First-principles data

formula, case, method, remark, mean energy of the minority-spin V d level in the valence band (above the valence band edge) [eV], bottom of the minority-spin V d level in the valence band (above the valence band edge) [eV], top of the minority-spin V d level in the valence band (above the valence band edge) [eV], filling of the minority-spin V d level in the valence band [%], share on V of the minority-spin V d level in the valence band [%]
"V-doped Si (Fd-3m, 7.7×10²⁰ cm⁻³, 1.56 at.% substitutional V)", "neutral dopants on a regular lattice, r2SCAN cell of the dopant-free crystal, SOC off", r²SCAN, not checked against measurements; its carriers are neither clearly free nor bound; the valence band edge is ill-defined, -0.27, -0.65, -0.130, 85, 28